Task: estimate the r²SCAN+rVV10 result for YBiCo2Se5 (Cmcm).
Answer: site magnetic moment (max.) 2.38 μ_B, volume magnetization μ0M 0.00 T and energy of the lowest non-ferromagnetic order relative to the ferromagnetic state -54 meV per magnetic atom

Q: What does r2SCAN meta-GGA give for BaSiBi2 (P-1)?
A: The net magnetic moment μ is 0.00 μB/atom.

Q: What does r2SCAN meta-GGA give for ZnPtO2 (Pm)?
A: The enthalpy of formation is -0.99 eV per atom.

Q: What does G₀W₀@r²SCAN, before the exciton give for bobierrite (Mg3(PO4)2·8H2O)?
A: The computed fundamental gap from G0W0 without electron–hole interaction is 8.80 eV.